First-principles data

the study of adsorption in HSE06 (starting from r²SCAN's structures) gives a LaNi2Cu3(10-10) slab (space group P6/mmm) an adsorption energy of O by HSE06 of -1.79 eV, an adsorption energy of N by HSE06 of -0.69 eV and an adsorption energy of N less that of O by HSE06 of 1.095 eV.
the study of adsorption in HSE06 (starting from r²SCAN's structures) gives an A15 Nb3Te(211) slab an adsorption energy of O by HSE06 of -2.164 eV.
the study of adsorption in HSE06 (starting from r²SCAN's structures) predicts that the (102) surface of ZnSiAsP (space group I212121) has an adsorption energy of O by HSE06 of 0.20 eV, an adsorption energy of S by HSE06 of -0.33 eV and an adsorption energy of O less that of S by HSE06 of 0.53 eV.
the study of adsorption in HSE06 (starting from r²SCAN's structures) gives a NdNi4Cu(010) slab (space group Cmmm) an adsorption energy of O by HSE06 of -1.72 eV.
the study of adsorption in HSE06 (starting from r²SCAN's structures) gives a hP12-tungsten diboride(10-12) slab an adsorption energy of O by HSE06 of -1.448 eV.
the study of adsorption in HSE06 (starting from r²SCAN's structures) predicts that a Sc4TaN5(31-2) slab (space group C2/m) has an adsorption energy of O by HSE06 of -1.097 eV.
the study of adsorption in HSE06 (starting from r²SCAN's structures) predicts that a BeSiAsP(010) slab (space group Cc) (slab: large) has an adsorption energy of O by HSE06 of 0.18 eV, an adsorption energy of S by HSE06 of -0.19 eV and an adsorption energy of O less that of S by HSE06 of 0.36 eV.
the study of adsorption in HSE06 (starting from r²SCAN+rVV10's structures) predicts that a Cu2HgSnTe3Se(110) slab (space group Cm) has an adsorption energy of O by HSE06 of 1.73 eV, an adsorption energy of S by HSE06 of 0.12 eV and an adsorption energy of O less that of S by HSE06 of 1.612 eV.
the study of adsorption in HSE06 (starting from r²SCAN's structures) gives the (010) surface of Ta5Nb2W5 (space group C2/m) an adsorption energy of O by HSE06 of -2.547 eV.
the study of adsorption in HSE06 (starting from r²SCAN's structures) predicts that the (210) surface of SrGa2As2 (space group P2/m) has an adsorption energy of O by HSE06 of 0.10 eV, an adsorption energy of S by HSE06 of -0.41 eV and an adsorption energy of O less that of S by HSE06 of 0.50 eV.
the study of adsorption in HSE06 (starting from r²SCAN's structures) predicts that the (11-21) surface of Hf6PtAl2 (space group P-62m) has an adsorption energy of O by HSE06 of -3.57 eV.
the study of adsorption in HSE06 (starting from r²SCAN's structures) predicts that a LaNi3Rh2(110) slab (space group Cmmm) has an adsorption energy of O by HSE06 of -0.82 eV.
the study of adsorption in HSE06 (starting from r²SCAN's structures) predicts that an YWB4(211) slab (space group Pbam) has an adsorption energy of O by HSE06 of -2.28 eV, an adsorption energy of S by HSE06 of -2.71 eV and an adsorption energy of O less that of S by HSE06 of 0.43 eV.
the study of adsorption in HSE06 (starting from r²SCAN's structures) gives a TiTa8(110) slab (space group I4/mmm) an adsorption energy of O by HSE06 of -2.993 eV.
the study of adsorption in HSE06 (starting from r²SCAN's structures) gives the (110) face of MgTe (magnesium telluride) (space group F-43m) an adsorption energy of O by HSE06 of 1.09 eV, an adsorption energy of S by HSE06 of 0.38 eV and an adsorption energy of O less that of S by HSE06 of 0.71 eV.
the study of adsorption in HSE06 (starting from r²SCAN's structures) predicts that a Zr3NiGe3(20-1) slab (space group C2/m) has an adsorption energy of O by HSE06 of -1.23 eV.